DFT results

With PBEsol ΔSCF on r2SCAN+rVV10 geometries, we obtain for a surface Mg atom (bonded to 5 O, and to N of the adsorbate; level with the adsorbate-free surface's top heavy atom) beside reacted trisilylamine (rearranged) on clean (100) surface of MgO (coverage 0.71 × 10¹⁴ cm⁻²) (remark: its lab check passed, but had no case like this; its calibration, in a metal, may not carry over; other products may be lower) a core-level Mg 2p3/2 binding energy (from the vacuum level of the adsorbate-free surface, calibrated to one measured line) of 53.33 eV.